{"formula": "α-quartz SiO2", "sg": "P3221", "case": "N on O's site next to interstitial Li, charge +1, spin 1/2, about C1 symmetry, nucleus: Si with 3 O at 1.60 to 1.61 Å and 1 N at 1.73 Å, 1.73 Å from the atom with the most spin", "xc": "hybrid DFT (HSE06)", "atomic spin population (Voronoi partitioning) [electrons]": 0.003, "Ns↑ − Ns↓ in the atom's PAW sphere [electrons]": -0.004, "Np↑ − Np↓ in the atom's PAW sphere [electrons]": -0.007, "integrated d spin density inside the atomic PAW sphere [electrons]": 0.004}
{"formula": "monoclinic ZrO2", "sg": "P21/c", "case": "Os on Zr's site, charge 0, spin 1, about C1 symmetry, nucleus: Zr with 7 O at 2.06 to 2.33 Å, 3.36 Å from the atom with the most spin", "xc": "DD-PBE0 on HSE06 geometries", "atomic spin population (Voronoi partitioning) [electrons]": 0.002}
{"formula": "4H-SiC", "case": "Rh_{Si}, 4H polytype, charge -2, spin 3/2, on the hexagonal site of Si, about C3v symmetry, nucleus: Si with 4 C at 1.83 to 1.90 Å, 3.08 Å from the atom with the most spin, mean of 3 alike", "xc": "r2SCAN on HSE06 geometries", "atomic spin population (Voronoi partitioning) [electrons]": 0.035}
{"formula": "zinc-blende GaP", "sg": "F-43m, #216", "case": "Hf_{Ga}, charge 0, spin 1/2, about D2 symmetry, nucleus: Ga with 4 P at 2.35 to 2.36 Å, 3.9 Å from the atom with the most spin, mean of 4 alike, the lower in isotropic coupling's size of 2 such", "xc": "hybrid DFT (HSE06)", "atomic spin population (Voronoi partitioning) [electrons]": 0.004, "Ns↑ − Ns↓ in the atom's PAW sphere [electrons]": 0.001}
{"formula": "rutile TiO2", "case": "Re_{Ti}, charge 0, spin 3/2, about D2h symmetry, nucleus: Ti with 6 O at 1.93 to 1.99 Å, 3.58 Å from the atom with the most spin, mean of 4 alike", "xc": "r2SCAN on HSE06 geometries", "atomic spin population (Voronoi partitioning) [electrons]": 0.034}
{"formula": "HfO2", "sg": "Pca2_1, #29", "case": "nearest-neighbor Si_{Hf}–Si_{Hf} pair, charge +1, spin 1/2, about C1 symmetry, nucleus: Hf with 7 O at 2.09 to 2.26 Å, 3.71 Å from the atom with the most spin", "xc": "hybrid DFT (HSE06)", "remark": "a lower, rearranged state exists; the electron may be partly the host's own", "atomic spin population (Voronoi partitioning) [electrons]": 0.000, "integrated d spin density inside the atomic PAW sphere [electrons]": -0.001}
{"formula": "diamond-cubic Ge", "sg": "Fd-3m, #227", "case": "nearest-neighbor S_{Ge}–V_{Ge} pair, at the measured lattice, charge +1, spin 1/2, about Cs symmetry, nucleus: Ge with 3 Ge at 2.46 to 2.48 Å, with the most spin", "xc": "hybrid DFT (HSE06)", "remark": "probably depends on the cell's size; sensitive to the k-mesh", "atomic spin population (Voronoi partitioning) [electrons]": 0.332, "Ns↑ − Ns↓ in the atom's PAW sphere [electrons]": 0.050, "Np↑ − Np↓ in the atom's PAW sphere [electrons]": 0.146, "integrated d spin density inside the atomic PAW sphere [electrons]": -0.001}
{"formula": "zircon-type HfSiO4", "case": "nearest-neighbor Si_{Hf}–Ti_{Hf} pair, charge -1, spin 1/2, about Cs symmetry, nucleus: Hf with 8 O at 2.13 to 2.33 Å, 3.47 Å from the atom with the most spin", "xc": "DD-PBE0 on HSE06 geometries", "atomic spin population (Voronoi partitioning) [electrons]": 0.003}
{"formula": "diamond cubic Si", "case": "nearest-neighbor Se_{Si}–Cl_{i} pair, charge 0, spin 1/2, about Cs symmetry, nucleus: Si with 4 Si at 2.35 to 2.36 Å, 4.65 Å from the atom with the most spin, mean of 2 alike", "xc": "hybrid DFT (HSE06)", "remark": "probably depends on the cell's size; sensitive to the k-mesh", "atomic spin population (Voronoi partitioning) [electrons]": 0.004, "Ns↑ − Ns↓ in the atom's PAW sphere [electrons]": 0.002}
{"formula": "ordered Hf0.5Zr0.5O2", "sg": "Pc, #7", "case": "nearest-neighbor Sc_{Hf}–Ta_{Hf} pair, polar orthorhombic phase, Hf and Zr in alternate (001) planes, charge +1, spin 1/2, about C1 symmetry, nucleus: Ta with 7 O at 1.92 to 2.24 Å, part of the defect, 4.35 Å from the atom with the most spin", "xc": "PBEsol on HSE06 geometries", "atomic spin population (Voronoi partitioning) [electrons]": 0.000}
{"formula": "rutile SnO2", "case": "Cr_{Sn}, charge +2, spin 1, about C2v symmetry, nucleus: Sn with 6 O at 2.02 to 2.24 Å, 3.58 Å from the atom with the most spin, mean of 2 alike", "xc": "PBEsol on HSE06 geometries", "atomic spin population (Voronoi partitioning) [electrons]": 0.001}
{"formula": "corundum (Al2O3)", "case": "Tc_{Al}, charge +3, spin 1/2, about C1 symmetry, nucleus: Tc with 6 O at 1.76 to 1.97 Å, part of the defect and with the most spin", "xc": "DD-PBE0 on HSE06 geometries", "atomic spin population (Voronoi partitioning) [electrons]": 0.777}
{"formula": "hexagonal La2O3", "sg": "P-3m1", "case": "Co on La's site, charge -1, spin 3/2, about C3v symmetry, nucleus: La with 8 O at 2.35 to 3.24 Å, 5.32 Å from the atom with the most spin", "xc": "r2SCAN on HSE06 geometries", "atomic spin population (Voronoi partitioning) [electrons]": 0.003}
{"formula": "wurtzite AlN", "case": "Pt_{Al}, charge -1, spin 1, about Cs symmetry, nucleus: Pt with 4 N at 2.11 to 2.17 Å, part of the defect and with the most spin", "xc": "DD-PBE0 on HSE06 geometries", "atomic spin population (Voronoi partitioning) [electrons]": 1.147}